First-principles data

SevenNet-l3i5 (machine-learned potential) gives ordered MgZr0.5Ti0.5O3 in #146 ((2+2) SL) an enthalpy of formation of -3.0 eV/atom. r2SCAN+D3(BJ) predicts that ordered Mg0.5Zn0.5SnSb2 in #82 ((1+1) SL) has a hole effective mass mh* harmonically averaged over directions of 0.087 m0.